crystal, space group, system, theory, result
SiC, No. 186, "hexagonal wurtzite, tensile loading parallel to [10-10], cell otherwise free to deform", r2SCAN, Cauchy stress at 1% tensile strain 5.04 GPa; Cauchy stress at 2.5% tensile strain 12.4 GPa; Cauchy stress at 5% tensile strain 23.7 GPa; Cauchy stress at 7.5% tensile strain 33.7 GPa; Cauchy stress at 10% tensile strain 42.2 GPa; Cauchy stress at 12.5% tensile strain 49.0 GPa
W, No. 229, "ordered alloy with titanium at a site fraction x = 1/16 on the tungsten sublattice, neutral W15Ti supercell, space group Pm-3m, uniaxial tension along [100], transverse stresses relaxed", RPBE, Cauchy stress at 15% tensile strain 28.6 GPa; Cauchy stress at 16.1% tensile strain 28.6 GPa; Cauchy stress at 17.5% tensile strain 28.5 GPa; Cauchy stress at 20% tensile strain 26.2 GPa